When a Zn atom (neighbours O at 1.95, 1.97, 1.98 and 2.03 Å; H at 1.74 Å; nearest metal Zn at 2.92 Å; 1.74 Å from the defect) at interstitial H (charge 0; as H on metal; nearest metals Zn at 1.7 Å, Zn at 1.8 Å, In at 3.0 Å, In at 3.1 Å and Zn at 3.2 Å) in amorphous oxide of In and Zn in the atomic ratio 1:1 is calculated with LAK on r2SCAN geometries (remark: a learned potential made the glass; the structure isn't a minimum in HSE06; the isotropic part lacks core polarization; this form is never the stable one in HSE06), the zinc-67 isotropic hyperfine constant is -57.1 MHz, the smallest-magnitude principal component of the zinc-67 hyperfine interaction is -40.4 MHz, the principal ⁶⁷Zn HFCC (middle in magnitude) is -55.0 MHz and the ⁶⁷Zn HFC tensor principal value of greatest magnitude is -75.9 MHz.
When a Zn atom (neighbours O at 1.97, 2.01, 2.03 and 2.18 Å; nearest metal Ga at 2.98 Å; 2.59 Å from the defect) at interstitial H (charge 0; as H on metal; nearest metals Ga at 1.9 Å, Zn at 2.6 Å, Ga at 2.7 Å, Ga at 2.8 Å and In at 2.9 Å) in amorphous In-Ga-Zn-O (In:Ga:Zn = 2:1:1) is calculated with LAK on r2SCAN geometries (remark: a learned potential made the glass; this form is never the stable one in HSE06), the spin-up minus spin-down s-electron count in the atomic PAW sphere is -0.002 electrons, the l = 1 projected spin population in the atom's PAW augmentation sphere is -0.003 electrons and the d contribution to the atomic spin moment inside the PAW sphere is 0.001 electrons.